the Si-terminated C49-TiSi2(021) slab (cell edges a < c < b) with adsorbed TiCl was studied in rev-vdW-DF2, where its nearest-neighbour Ti_ads–Si_surf distance equals 2.51 Å, its shortest adsorbate-surface Ti-Ti bond length equals 2.87 Å and its r(Ti–Cl) within the adsorbate equals 2.22 Å.